crystal  case  functional  remark  result
gas-phase dissociative attachment (e + Fe(CO)<sub>4</sub>(PH<sub>3</sub>) → PH<sub>3</sub> + Fe(CO)<sub>4</sub>⁻)  -  B2GP-PLYP-D3(BJ)//ωB97X-D3(BJ)  not checked against measurements; the double hybrid and the other functionals disagree; spin-contaminated  minimum energy thermochemically required for the reaction at 0 K 1.15 eV
single water molecule incorporated molecularly or as two hydroxyl groups in amorphous indium gallium zinc oxide (In:Ga:Zn = 1:2:1)  mean over sites beside voids, Fermi level at the conduction band minimum, against water vapour  HISS  a learned potential made the glass; not checked against measurements, and a related check on crystals missed; without dispersion  formation energy (charge 0, as two hydroxyls) -1.01 eV; formation energy (charge 0, as a whole molecule) -0.48 eV
SiO<sub>2</sub> (amorphous, dried, strained exposed Si, 1.4 free OH/nm²)  reaction GeH4 → GeH3* + H* (opening one of the surface's Si-O bonds), 1.45 nm² slab cell, gas phase at 10 Pa  transition-state theory on rev-vdW-DF2//r2SCAN+rVV10  this method missed its lab check on sticking probabilities; one patch of a glass that a learned potential made; the slab has a lower form  E<sub>a</sub>(from adsorbed state, 250 °C) in the Arrhenius rate law 0.56 eV; log10 of the rate constant from the adsorbed state in s⁻¹ at 250 °C 5.6; log10 of the reverse rate constant in s⁻¹ at 250 °C 2.0; log10 of the forward rate per site in s⁻¹ at 250 °C, ignoring the reverse reaction -2.4
InGaZnO<sub>4</sub> (amorphous, low density, 4.75 g/cm³)  O atom (bonded to 3 In at 2.04 to 2.13 Å) (the lower in coupling of 2 such), quenched, defect-free, sample ID 4  r2SCAN with semicore states  such values missed their lab check; a learned potential made the glass; the sign means little, as η is near 1  ¹⁷O quadrupolar coupling constant C_Q -3.34 MHz
clean TiN(100)  reaction MoO2Cl2 → MoO2Cl* + Cl* at a full inhibitor layer of pivalic acid (bound by tBuCOOH → C5H9O2* + ½ H2; 3.9 per nm²), 1.78 nm² slab cell, gas phase at 10 Pa  transition-state theory on rev-vdW-DF2//r2SCAN+rVV10  not checked against measurements; its electronic state is in doubt; the adsorbed precursor is ionized, so this holds only at about one per cell; the reference layer relaxed to a lower form; with estimated vibrations  E<sub>a</sub>(from adsorbed state, 400 °C) in the Arrhenius rate law 2.11 eV; log10 of the rate constant from the adsorbed state in s⁻¹ at 400 °C -5.2; log10 of the forward rate per site in s⁻¹ at 400 °C, ignoring the reverse reaction -14.6
the reaction Mo(CH2CHCH2)Cp(CO)2* + H* → MoCp(CO)2* + CH3CHCH2* on Mo(110)  -  harmonic transition-state theory on rev-vdW-DF2  this method missed its lab check on barriers; only an estimate, as no saddle converged  log10 of the forward rate constant in s⁻¹ at 200 °C, per site at unit coverages -3.2; log10 of the forward rate constant in s⁻¹ at 300 °C, per site at unit coverages -0.1; log10 of the forward rate constant in s⁻¹ at 400 °C, per site at unit coverages 2.1; log10 of the reverse rate coefficient in s⁻¹ per surface site at 300 °C, for unit coverages of the reacting species -5.9
extra Ru atom in methyl-doped organosilicate glass (SiCOH) at one CH3 to three Si  charge -1, Fermi level at the gap centre, ⟨lowest-energy site⟩ averaged over the simulation cells  r²SCAN  not checked against measurements; the glass is a bond-switching model  solution energy with respect to elemental bulk Ru 6.00 eV; solution energy (atomic Ru reference) -0.27 eV
amorphous gallium zinc oxide with an atomic Ga:Zn ratio of 1:1  O atom (neighbours Ga at 1.83 Å (which has 4 O), Ga at 1.85 Å (4 O), Zn at 1.99 Å (4 O); 2.5 Å from the defect) at interstitial H (charge -1; as H on metal; nearest metals Zn at 1.6 Å, Zn at 1.9 Å, Ga at 2.2 Å, Ga at 3.0 Å and Ga at 3.1 Å)  r²SCAN  such values missed their lab check; a learned potential made the glass; usually not the lowest form at this charge  ¹⁷O quadrupolar coupling constant C_Q 5.35 MHz; asymmetry parameter η of the electric field gradient tensor 0.58
gaseous Te(OH)⁺  triplet, cation of: hydroxotellurium  ωB97X-D3(BJ)  -  tellurium–oxygen distance 1.867 Å
splitting of CHNH<sub>2</sub>* into NH<sub>2</sub>* + CH* on the mixed aluminum/rhodium-terminated RhAl(110) surface  -  optB88-vdW//rev-vdW-DF2  not checked against measurements  ΔE<sub>rxn</sub> (species adsorbed separately) 0.00 eV
ZrO<sub>2</sub>:Y,F (P21/c monoclinic) with 6.25% cation-site Y and 3.12% anion-site F  cell and ions relaxed to zero stress, single Zr<sub>30</sub>Y<sub>2</sub>O<sub>62</sub>F<sub>2</sub> SQS cell  r²SCAN  not checked against measurements  tr(ε<sub>∞</sub>)/3 4.73
the reaction NiCp2* → Ni(cyclo[CCHCHCHCH])(Cp)* + H* on Ni(111)  -  optB88-vdW//rev-vdW-DF2  this method puts whole depositions too far uphill  ΔE<sub>rxn</sub> (species adsorbed separately) -1.82 eV
fcc Cu  vacancy-assisted diffusion of substitutional Au on Cu sites, path: the lowest for long-range travel  RPBE  -  barrier height for migration 0.70 eV
gaseous antimony triiodide (SbI3)  Sb atom (bonded to 3 I), free molecule  r2SCAN ΔSCF on r2SCAN+rVV10 geometries  its lab check passed, but lacked some of these elements; its calibration, in a metal, may not carry over  Sb 3d5/2 core ionization energy (vacuum-level reference, calibrated using one measured peak) 536.59 eV
S replacing one Si atom at a depth of 3.1 Å in Ni-terminated δ-Ni<sub>2</sub>Si(100)  unit cell with b < a < c  rev-vdW-DF2  -  vertical position of S above the clean surface's outermost atoms -2.95 Å; off-site displacement of S 0.17 Å; shortest S–Ni distance 2.24 Å; Bader charge of the sulfur atom -0.55 e; maximum relaxation distance of any host atom 0.18 Å
a-InGaZnO (In:Ga:Zn = 1:1:2)  Zn atom (neighbours O at 1.93, 1.93 and 2.06 Å; H at 1.71 Å; nearest metal Zn at 2.97 Å; 1.71 Å from the defect) at interstitial H (charge -1; as H on metal; nearest metals Zn at 1.7 Å, In at 1.9 Å, Zn at 3.2 Å, Ga at 3.3 Å and Ga at 3.3 Å)  HSE06 ΔSCF on r2SCAN geometries  not checked against measurements; a learned potential made the glass; usually not the lowest form at this charge; without the cell's charged background, about 0.2 eV higher per unit of positive charge  E<sub>B</sub>(Zn 2p) − ⟨E<sub>B</sub>(Zn 2p, defect-free film)⟩ -0.09 eV
initially bare (111)-oriented bixbyite In<sub>2</sub>O<sub>3</sub> after a surface uptake of 20.3 × 10¹⁴ H atoms/cm²  1.78 nm² supercell  r2SCAN+rVV10  a rebuilt layer, which a real surface needn't reach; electrons probably enter the slab's conduction band, so it's sensitive to the cell and method; from a provisional projection  initial-state average ICOHP of the back bonds to In left unbroken, for surface O that gains 1 added H neighbors -3.86 eV; final-state average ICOHP of the unbroken back bonds to In of surface O atoms having 1 added H neighbours -2.92 eV
a-InGaZnO (In:Ga:Zn = 5:1:6)  Zn atom (neighbours O at 1.90, 1.96, 2.00 and 2.22 Å; nearest metal Zn at 3.02 Å; 2.61 Å from the defect) at interstitial H (charge 0; as H on metal; nearest metals Ga at 1.8 Å, Zn at 2.6 Å, Zn at 2.7 Å, Ga at 2.7 Å and In at 3.1 Å)  LAK on r2SCAN geometries  a learned potential made the glass; this form is never the stable one in HSE06  s-projected atomic spin population (PAW sphere) -0.003 electrons; p-electron spin moment of the atom within its PAW sphere -0.004 electrons; spin-up minus spin-down d occupation in the atom's PAW sphere 0.001 electrons
Cl_O in amorphous In-Zn oxide (In:Zn = 1:2)  O site, original bond lengths Zn–O 2.02 Å, In–O 2.09 Å, In–O 2.13 Å, Zn–O 2.22 Å  HISS  a learned potential made the glass; not checked against measurements; one site in one model; may include the glass's own relaxation; the ion has left its site, so it's more like an interstitial near a neutral vacancy  E<sub>c</sub> − ε(-1/+1) 0.10 eV
free pair of neutral yttrium and platinum atoms  classical trajectories on the repulsive branch of the lowest potential curve found, at the stated c.m. energy  scalar-relativistic PBE0  not checked against measurements  cross section for momentum transfer at an energy of 100 eV 4.93 Å²; cross section for momentum transfer at an energy of 300 eV 3.31 Å²; cross section for momentum transfer at an energy of 1000 eV 1.95 Å²; cross section for momentum transfer at an energy of 3000 eV 1.08 Å²
second intermediate in the aqueous cleavage of the Si-Si bond of SiH2(OH)-SiH2OH (a cluster model of silicon) by water  3 further explicit waters, in pure water, associative path; at this point: with the bond broken and a new group on the center  B3LYP-D4/C-PCM  -  Si–Si distance to the leaving group 4.119 Å
Rh(211) surface reaction between an adsorbed hfac ligand and NH<sub>3</sub>* that produces H(hfac)* and NH<sub>2</sub>*  Hhfac: hexafluoroacetylacetone (enol), hfac: hexafluoroacetylacetonate  harmonic transition-state theory on optB88-vdW//rev-vdW-DF2  the same calculation in rev-vdW-DF2 missed its lab check on barriers; a lower minimum lies just before the saddle  log10 of the forward rate constant in s⁻¹ at 200 °C, per site at unit coverages 2.8; log10 of the forward rate constant in s⁻¹ at 300 °C, per site at unit coverages 4.3; log10 of the forward rate constant in s⁻¹ at 400 °C, per site at unit coverages 5.3
dissociation of adsorbed Al(CH<sub>3</sub>)Br<sub>2</sub> into Al(CH<sub>3</sub>)Br* and Br* on Al-terminated Al<sub>3</sub>Ti(110)  -  RPBE//rev-vdW-DF2  this method puts whole depositions too far uphill  ΔE<sub>rxn</sub> (species adsorbed separately) 0.05 eV
monoclinic P21/c HfO<sub>2</sub> co-doped with Y (12.5%) and Nb (12.5%) on the cation sublattice  cell and ions relaxed to zero stress, single Hf<sub>24</sub>Y<sub>4</sub>Nb<sub>4</sub>O<sub>64</sub> SQS cell  HSE06  not checked against measurements  tr(ε<sub>∞</sub>)/3 4.38